{"compound": "Rb2PtSe2", "space_group": "Immm", "system": "+1.2% biaxial strain in the (100) plane", "method": "PET-OMat-S (machine-learned potential)", "E(ε) − E(0) [meV per atom]": 1.339, "average in-plane normal stress (+ tensile, − compressive) [GPa]": 0.564}